Calculated properties

Crystal; Case; Method; Remark; Result
the gas-phase silylation SiH(CH3)3 + Si2H6 → CH3Si(CH3)2SiH3 + SiH4; -; ωB97M-V//ωB97X-D3(BJ); not checked against measurements; enthalpy barrier at 298 K with respect to the free reactants on the singlet potential energy surface 264.5 kJ mol⁻¹
hydroxylated wurtzite ZnO(0001) with a bridging OH density of 5.6 × 10¹⁴ cm⁻²; "C atom (in C2H6In; bonded to 3 H and In; one of 2 alike) of reacted InMe3 (split into C2H6In (on O) and CH3 (on Zn)), coverage 0.92 × 10¹⁴ cm⁻²"; PBEsol ΔSCF on r2SCAN+rVV10 geometries; "its lab check passed, but had no case like this; the slab has an unscreened polarization field; the slab's own field lowers the top's lines by roughly 0.2 eV against the substrate's; other products may be lower"; C 1s XPS binding energy referred to the vacuum level of the surface before adsorption and calibrated to a single measured peak 287.04 eV
fcc copper (111) junction with a 6-atomic-plane rock-salt TiN(001) liner; stacking sequence from the bottom, 5:3:5 surface-cell match, coherency strain at most 2.3%, relative azimuthal rotation of close-packed rows between neighbours 14° then 14°, untwinned leads of identical orientation; LAK + Landauer transport; "the same calculation in r2SCAN missed its lab check on sharp joins of pure metals; an idealized interface"; "specific resistance 2.36 fΩ m²; electron reflection coefficient R (mean) 72.5 %; area-normalised Landauer conductance, G/A 0.3070 ×10¹⁵ S/m²"
InGaZnO₄ in a low-density amorphous state at 5.24 g/cm³; "O atom (neighbours In at 2.12 Å (which has 4 O), In at 2.20 Å (5 O), Ga at 2.21 Å (4 O), In at 2.44 Å (5 O); 3.09 Å from the defect) at an O vacancy (charge +1; the missing O was bonded to 2 Ga and 1 Zn; nearest metals Ga at 1.8 Å, Zn at 2.1 Å, Ga at 2.5 Å, In at 3.4 Å and In at 3.7 Å)"; LAK on r2SCAN geometries; "not checked against measurements; a learned potential made the glass; this form is never the stable one in HSE06"; "oxygen-17 isotropic hyperfine coupling (HFC) -70.7 MHz; principal value of A(¹⁷O) with the smallest magnitude -58.0 MHz; principal ¹⁷O HFCC (middle in magnitude) -58.5 MHz; principal value of A(¹⁷O) with the largest magnitude -95.6 MHz"
m-HfO₂; defect pair of substitutional N on the O site and substitutional Al on the Hf site (N_O–Al_Hf), charge +3, at a 3-fold site of O, C1 symmetry, local vibrational mode: the highest of 2, mainly a stretch of O-N; DFT (r2SCAN); -; "proportion of the vibrational mode's kinetic energy localised on the nitrogen of the defect 0.56; fraction of the mode's kinetic energy on one O atom 1.30 Å from the defect N atom 0.37; fraction of the mode's kinetic energy on one O atom 1.37 Å from the defect N atom 0.05"
vacant O site near the interface of SiO₂ on Si₃N₄; 1.4 Å deep in the a-SiO₂ layer measured from interface 2, bonded to 2 Si; HISS; "one site in one model; a metastable level in HSE06; the defect moves or rebonds away from this site; the same calculation in HSE06 missed its lab check"; E(+1/0) − EV, with EV of amorphous Si₃N₄ 0.56 eV
reaction FeCl₂(CO)₂(g) → FeCl₂(CO)(g) + CO(g); -; ωB97M-V//ωB97X-D3(BJ); not checked against measurements; ΔE_diss(0 K) 0.49 eV
the reaction HCHO* → CH2* + O* on Ru(0001); -; RPBE//rev-vdW-DF2; -; "forward activation barrier from the adsorbed reactant 0.85 eV; apparent activation energy relative to the gas-phase reactant 0.26 eV"
amorphous ternary oxide containing indium and gallium in a mole ratio of 1 to 2; "O atom (bonded to 1 In and 2 Ga; 3.90 Å from the defect) at an O vacancy (charge 0; the missing O was bonded to 4 In; nearest metals In at 1.9 Å, In at 2.1 Å, In at 2.2 Å, Ga at 3.3 Å and In at 3.6 Å)"; DFT (r2SCAN); "not checked against measurements; a learned potential made the glass; with the core hole its sign may differ"; "O 1s binding energy shift in the initial-state approximation, relative to the O mean in the pristine film 0.50 eV; O 1s binding energy shift without final-state effects, relative to the same atom in the absence of the defect 0.01 eV"
otherwise H-passivated (111) surface of Si; band of the antisymmetric Ge-H stretch of GeH3 bonded to Si (2 modes per cell) at the reacting site after the step GeH4(g) → GeH3* + H* (at two neighbouring top atoms (bare Si and bare Si)), cell area 1.2 nm²; rev-vdW-DF2; the product may have lower forms; harmonic vibrational frequency (intensity-weighted average) 2063 1/cm
non-crystalline SiO₂ with 4.1 F atoms per square nanometre; reaction Si* + F* + HCOOH(g) → Si(HCOO)* + HF(g) at a top Si atom (originally bonded to 3 O and 1 F), 1.45 nm² surface cell; RPBE//r2SCAN+rVV10; "not checked against measurements; a state may be metastable; one patch of a glass that a learned potential made"; ligand-uptake reaction energy 0.74 eV
bare Mo(110); "surface Mo atom (bonded to 10 Mo, and to Al of the adsorbate; 0.1 Å above the adsorbate-free surface's top heavy atom; one of 2 alike) beside intact adsorbed AlMe2Cl, coverage 0.89 per nm²"; PBEsol ΔSCF on r2SCAN+rVV10 geometries; "its lab check passed, but had no case like this; at best metastable, as a reacted form is lower"; "BE(Mo 3d5/2) relative to the Fermi edge with single-line experimental calibration 227.75 eV; ΔEB(Mo 3d5/2) relative to the substrate line -0.14 eV"
In-Ga-Zn oxide (amorphous, 2:1:1 metal atomic ratio); O atom (bonded to 2 In, 1 Ga and 1 Zn at 1.94 to 2.23 Å), undefected host, quenched structure no. 4; r2SCAN with semicore states; "such values missed their lab check; a learned potential made the glass"; ¹⁷O quadrupole coupling C_Q (eQV_zz/h) 1.94 MHz
dissociation of adsorbed CHCO into adsorbed CHC and O on Ir(111); -; r2SCAN+rVV10//rev-vdW-DF2; not checked against measurements; reaction energy E_rxn, non-interacting separate adsorbates 0.48 eV
Ga₂O₃ in the amorphous phase; "Ga atom (bonded to 5 O; 3.58 Å from the defect) at an O vacancy holding one H (charge -1; as H on metal; the missing O was bonded to 3 Ga; nearest metals Ga at 1.3 Å, Ga at 1.6 Å, Ga at 2.6 Å, Ga at 3.5 Å and Ga at 3.5 Å)"; DFT (r2SCAN); "not checked against measurements; a learned potential made the glass; metals trap two of the electrons, and in HSE06 such forms are almost never as stable as charge +1; without the cell's charged background, about 0.2 eV higher per unit of positive charge; with the core hole its sign may differ"; "Ga 1s binding energy shift in the initial-state approximation, relative to the Ga mean in the pristine film -0.24 eV; Ga 1s binding energy shift without final-state effects, relative to the same atom in the absence of the defect -0.04 eV"
4H-SiC (P63mc) doped with arsenic to 1.0×10²¹ cm⁻³ (2.08% of the silicon sites); periodic neutral impurity centers of 3m symmetry, pseudo-cubic site with a first shell of 4 C, pristine r2SCAN lattice vectors, non-SOC calculation; TASK on r2SCAN geometries; "not checked against measurements; another form is close in energy, and other methods may prefer it"; "VBM shift upon doping, with host-core alignment -0.034 eV; Bloch spectral weight of the VB edge 99 %; VBM weight on As 0.3 %; change in CBM energy due to doping, with the host atom cores as reference -0.074 eV; conduction-band-edge spectral weight after doping 99 %; atom-projected weight of As at the conduction band edge EC 4.0 %"